Computed values

HSE06 predicts that AgAuGa2O4 (space group R-3m) has an E_form of -1.2 eV per atom.
r2SCAN+D4 gives H2Si2O3 (space group R-3) an E_form of -1.9 eV per atom.
r²SCAN predicts that LaLiSe2 (space group R-3m) has an E_form of -2.0 eV per atom.
r2SCAN+rVV10 predicts that Re2EuO8 (space group P-3m1) has an E_form of -2.2 eV per atom.
GGA-PBE gives Tl7Cs2I9 (space group Fmmm) an E_form of -0.8 eV per atom.
r2SCAN+rVV10 gives AgCuBr2 (space group P-42m) an E_form of -0.3 eV per atom.
r²SCAN predicts that Mn5S8 (space group P-3m1) has an E_form of -0.8 eV per atom.
HSE06 gives Fe2O5As (space group C2/c) an E_form of -1.5 eV per atom.
r²SCAN gives MgLaSi2 (space group I41/amd) an E_form of -0.6 eV per atom.
r²SCAN predicts that Ir6TiHfB (space group P4/nmm) has an E_form of -0.8 eV per atom.
r²SCAN gives HfO2 (space group P63/mmc) an E_form of -3.5 eV per atom. In experiments on HfO2 (phase not stated), the formation enthalpy is -271.1 kcal/mol (298 K).
r²SCAN predicts that NbTiH6 (space group Pm-3) has an E_form of -0.1 eV per atom.
r2SCAN+D4 gives NH4SbCl6 (space group C2/c) an E_form of -0.8 eV per atom.
r2SCAN+U predicts that CdFeTeO6 (space group P312) has an E_form of -1.3 eV per atom.
r2SCAN+U predicts that VCdCs2F6 (space group Fm-3m) has an E_form of -2.9 eV per atom.
r²SCAN predicts that Ga3RbS5 (space group P21) has an E_form of -1.0 eV per atom.
r²SCAN gives NiCo5 (space group P-3m1) an E_form of 0.0 eV per atom.
r2SCAN+U gives RuFe3Li2O8 (space group Cc) an E_form of -1.7 eV per atom.
r2SCAN+U gives Co2NiO3 (space group P-3m1) an E_form of -1.2 eV per atom.
r2SCAN+rVV10 predicts that FeCl3 (space group C2/c) has an E_form of -1.1 eV per atom. Experiment gives FeCl3 (R-3) a formation enthalpy of -391.2 kJ/mol (298 K).
r2SCAN+U predicts that Cr2MnO6 (space group P21) has an E_form of -2.0 eV per atom.
r²SCAN gives WTiBaO6 (space group P6322) an E_form of -3.0 eV per atom.
r²SCAN gives Mn3CoLi2O8 (space group R3m) an E_form of -2.0 eV per atom.
r²SCAN gives Li2FeS2 (space group Pc) an E_form of -1.1 eV per atom.